Computed values

non-crystalline silicon strontium calcium oxynitride (Sr/(Si+Sr+Ca) = 0.25, Ca/(Si+Sr+Ca) = 0.21, N/(N+O) = 0.11) by r2SCAN with HSE06's shift (remark: a learned potential made the glass) -> computed Tauc gap 5.61 eV, index of refraction (n) for 633 nm light 1.689
non-crystalline Si0.63Sr0.21K0.16O1.55 by r2SCAN with HSE06's shift (remark: a learned potential made the glass) -> computed Tauc gap 6.15 eV, index of refraction (n) for 633 nm light 1.554
amorphous Hf91Al9 oxynitride with 50% N by r2SCAN with HSE06's shift (remark: a learned potential made the glass) -> computed Tauc gap 3.30 eV, index of refraction (n) for 633 nm light 2.451
non-crystalline silicon boron oxynitride (B/(Si+B) = 0.22, N/(N+O) = 0.3) by r2SCAN with HSE06's shift (remark: a learned potential made the glass) -> computed Tauc gap 5.31 eV, index of refraction (n) for 633 nm light 1.619
amorphous Si95B5 oxynitride with 35% N by r2SCAN with HSE06's shift (remark: a learned potential made the glass) -> computed Tauc gap 5.33 eV, index of refraction (n) for 633 nm light 1.668
non-crystalline Si0.71B0.13Al0.08Ti0.08O1.895 by r2SCAN with HSE06's shift (remark: a learned potential made the glass) -> computed Tauc gap 5.32 eV, index of refraction (n) for 633 nm light 1.528
non-crystalline Zn0.72W0.15Si0.13O1.43 by r2SCAN with HSE06's shift (remark: a learned potential made the glass) -> computed Tauc gap 3.62 eV, index of refraction (n) for 633 nm light 1.949
non-crystalline As0.15Sb0.4Te0.12Se0.33 by r2SCAN with HSE06's shift (remark: a learned potential made the glass; this method failed a lab check: Tauc gap, between like materials) -> computed Tauc gap 0.765 eV
amorphous Ga95W5 oxide by r2SCAN with HSE06's shift (remark: a learned potential made the glass) -> computed Tauc gap 3.80 eV, index of refraction (n) for 633 nm light 1.899
non-crystalline Ga0.24Ge0.34Te0.2Se0.22 by r2SCAN with HSE06's shift (remark: a learned potential made the glass; this method failed a lab check: Tauc gap, between like materials) -> computed Tauc gap 0.830 eV
amorphous 65SiO<sub>2</sub>–35BaO (mol%) by r2SCAN with HSE06's shift (remark: a learned potential made the glass) -> computed Tauc gap 6.16 eV, index of refraction (n) for 633 nm light 1.619
non-crystalline Si0.64Mg0.36O1.64 by r2SCAN with HSE06's shift (remark: a learned potential made the glass) -> computed Tauc gap 6.27 eV, index of refraction (n) for 633 nm light 1.560
amorphous Y35Si30B27Al8 oxide by r2SCAN with HSE06's shift (remark: a learned potential made the glass) -> computed Tauc gap 6.50 eV, index of refraction (n) for 633 nm light 1.729
non-crystalline silicon oxynitride (N/(N+O) = 0.71) by r2SCAN with HSE06's shift (remark: a learned potential made the glass) -> computed Tauc gap 4.92 eV, index of refraction (n) for 633 nm light 1.897
non-crystalline Si0.57Al0.43O1.785 by r2SCAN with HSE06's shift (remark: a learned potential made the glass) -> computed Tauc gap 6.53 eV, index of refraction (n) for 633 nm light 1.534
non-crystalline Ge0.18Te0.5S0.32 by r2SCAN with HSE06's shift (remark: a learned potential made the glass; this method failed a lab check: Tauc gap, between like materials) -> computed Tauc gap 0.890 eV